DFT results

| crystal | symmetry | system | theory | remark | work function [eV] |
|---|---|---|---|---|---|
| BiMnSe3(010) surface | P21/m, no. 11 | film thickness 5.5 Å | PBEsol | - | 5.00 |
| HfPd2Cu(100) surface | I4/mmm, no. 139 | film thickness 3.9 Å | HISS+SOC | - | 4.27 |
| FePd2Ni6 | C2/m | (010) surface, 5.3 Å film | HSE06 | - | 4.26 |
| ScZrSnC(11-20) surface | P-6m2, no. 187 | film thickness 5.0 Å | HSE06 | - | 3.18 |
| YTi2Ru3(110) surface | P4/mmm, no. 123 | film thickness 4.4 Å | r²SCAN | - | 3.99 |
| Ba2Sr2Ca3(100) surface | P-1, no. 2 | film thickness 7.7 Å | HSE06 | - | 2.48 |
| Ti3TaRu2(110) surface | P4/mmm, no. 123 | film thickness 6.5 Å | HSE06 | - | 4.46 |
| Ti6TaIn5(010) surface | Cmmm, no. 65 | film thickness 19.7 Å | r²SCAN | - | 4.37 |
| RhPt4(10-11) surface | R-3m, no. 166 | film thickness 7.1 Å | HSE06 | - | 5.58 |
| V2CS2 | P-3m1, no. 164 | ultrathin sheet, layer count 2 | HSE06+D3(BJ) | - | 5.57 |
| Ca2Pd2Bi(100) surface | P4/mbm, no. 127 | film thickness 3.9 Å | r²SCAN | - | 2.87 |
| Ta3Te4 | P63/m | (0001) surface, 8.9 Å film | HSE06 | - | 4.33 |
| Sr2RhGa | R3m | (11-20) surface, 6.4 Å film | vdW-DF-cx | - | 2.09 |
| Zr2SeTe3 | P-3m1 | sheet, 1 layer | r2SCAN+D3(BJ) | - | 5.00 |
| Cu7Al6(10-11) surface | R-3m, no. 166 | film thickness 4.1 Å | PBEsol | - | 4.48 |
| WN2 | P6422 | (11-20) surface, 6.8 Å film | PBEsol | - | 5.17 |
| VSnO4(110) surface | I41md, no. 109 | film thickness 4.6 Å | PBEsol | doubtful | 5.68 |
| BaAg4Sb2(100) surface | P42/mnm, no. 136 | film thickness 8.5 Å | r2SCAN+SOC | - | 4.12 |
| W2CoPt | I4/mmm | (100) surface, 9.4 Å film | r²SCAN | - | 4.57 |
| SrYAu2Zn2(11-20) surface | P-3m1, no. 164 | film thickness 9.1 Å | vdW-DF2 | - | 3.75 |
| SrMnIrP2(100) surface | I-4m2, no. 119 | film thickness 3.9 Å | PBEsol | - | 4.57 |
| Mg2ZnO3 | - | (001) film, about 13 Å thick ({100} on the underlying cubic axes), with Cu for the outermost Zn | LDA | - | 5.76 |
| Sr2FeTaO6 | - | film, in (010) orientation,, thickness ~11 Å, S replacing the outermost O atoms | PBEsol | - | 5.54 |
| SrMgPd | - | film, in (100) orientation,, thickness ~8 Å, Ni replacing the outermost Pd atoms | r²SCAN | - | 3.48 |